Computed values

Crystal  Case  Functional  Remark  A_iso(¹⁷⁷Hf) [MHz]  b(¹⁷⁷Hf) in A∥ = a + 2b [MHz]
monoclinic hafnium(IV) oxide  S_{O}, charge +3, spin 1/2, on the O site with 3 Hf at a mean 2.08 Å, about C1 symmetry, nucleus: Hf with 7 O at 2.02 to 2.24 Å and 1 S at 3.23 Å, 3.23 Å from the atom with the most spin  HSE06  this charge is never the stable one; the isotropic part lacks core polarization  7.56  1.03